Calculated properties

We ran r²SCAN-L on SiGe (space group P-4m2) (+1.5% biaxial strain in the (100) plane) and found that its median optical transition energy E_med is 3.668 eV, its strain energy Es is 5.722 meV per atom and its average of the two in-plane principal stresses (tension taken as positive) is 2.919 GPa.

When BaZrO3 (barium zirconium oxide) (space group I4/mcm, No. 140) (shear strain of +6.75% between the [100] and [001] directions) is calculated with r2SCAN, the median optical transition energy E_med is 8.844 eV, the strain energy Es is 18.75 meV per atom and the shear stress σs is 6.097 GPa.